First-principles data

Formula & Symmetry & Functional & Remark & Formation energy [eV/atom] \\
\hline
RbInC$_{2}$O$_{6}$ & R$\bar{3}$ & r2SCAN+D3(BJ) & - & -1.77 \\
HfRh3B & Pm-3m & MACE-MPA-0 (machine-learned potential) & - & -0.80 \\
Ir$_{2}$Al$_{2}$Ge & P$\bar{3}$m1 & DFT-LDA & doubtful: it includes the strain energy of another functional's geometry & -0.58 \\
Ag$_{3}$HfF$_{7}$ & Cm & r2SCAN+D3(BJ)+SOC & doubtful: it includes the strain energy of another functional's geometry & -2.48 \\
CsK$_{2}$Cl$_{3}$ & P$\bar{3}$m1 & GGA-PBEsol & - & -2.00 \\
K2GeAs2 & Ibam & HSE & - & -0.46 \\
Li$_{3}$Zn & Fm$\bar{3}$m & HSE & doubtful: it includes the strain energy of another functional's geometry & -0.08 \\
Sr$_{2}$SeTe & R3m & PET-OMAD-S (machine-learned potential) & - & -1.83 \\
MgZn$_{2}$In$_{2}$O$_{6}$ & R3m & r²SCAN & - & -1.88 \\
CuZn$_{2}$Si & Pmm2 & PET-OMAD-S (machine-learned potential) & - & 0.09 \\
Mg3Zn2Se2Te3 & Imm2 & SevenNet-0 (machine-learned potential) & - & -0.82 \\
BaPt$_{3}$ & R$\bar{3}$m & GGA-PBEsol & - & -0.57 \\